Computed values

[PBE+D3(BJ)] orthorhombic ordered In₀.₄Ga₀.₆P (space group #44), (100)-oriented surface, 4.0 Å film (remark: doubtful: it includes the strain energy of another functional's geometry): surface energy = 0.74 J m-2
[DFT (LDA)] tetragonal CNV₂ (space group #123): mean density of states in a window of roughly ±0.4 eV centred on EF = 0.672 states/eV per atom
[vdW-DF2] tetragonal MnNaSb (space group #129), Ni_Mn, 1 in 8 (remark: doubtful: the moment doesn't fit the electron count, so bands are partly filled on this k-mesh): net spin magnetisation per cell = 3.112 μB, maximum spin magnetic moment on a single atom = 3.788 μB
[rev-vdW-DF2] rhombohedral GeSb₂Te₄ (space group #160), isolated sheet, 2 layers: nearest-neighbor distance averaged over all atoms = 2.985 Å, vertical height h between the lowest and highest atoms = 24.98 Å, mean interlayer spacing ⟨d⟩ = 13.90 Å
[PET-OMat-S (machine-learned potential)] trigonal N₄Ti₃W (space group #164), v_Ti⁰ (site 2 of 2), 32-atom cell, from the pure elements: formation energy E_f = 2.79 eV
[SevenNet-l3i5 (machine-learned potential)] trigonal NPPbZn (space group #156), (112̄0)-oriented surface, 5.7 Å film: surface energy = 0.44 J m-2
[RPBE] full-Heusler MnNi₂Sb, (110)-oriented surface, 8.4 Å film: magnetic moment per atom = 1.11 μB/atom
[DFT (LDA)] orthorhombic ordered GeS₀.₅Se₀.₅ (space group #26), isolated sheet, 2 layers (remark: doubtful): electron affinity χ = 3.75 eV
[HSEsol] cubic MgO (space group #225), (110)-oriented surface, 9.0 Å film: IP = 5.83 eV [expt.: MgO (Fm-3m): ionisation energy 6.7 eV (MIES)]
[PBE0@PBE] cubic HfOS (space group #198), (001)-oriented surface, 8.4 Å film: theoretical lowest direct band-gap energy E_dir = 4.223 eV
[DFT (LDA)] mitrofanovite Pt₃Te₄, Cl_Te (site 2 of 2), 1 in 16 (remark: doubtful: it includes the strain energy of another functional's geometry): substitutional energy = 0.03 eV
[WC] HfPt₃S₃Te₅, isolated sheet (remark: doubtful): work function Φ = 4.42 eV